Simulation summary

Compound & Space group & Theory & Result \\
\hline
NaScSnO$_{4}$ & Pmc2$_{1}$, no. 26 & HSEsol & static dielectric constant 12.8 \\
Ca$_{5}$Au$_{2}$ & C2/c, no. 15 & phonons alone in r2SCAN, at 300 K & mean free path of electrons at 300 K in r2SCAN 6.3 nm \\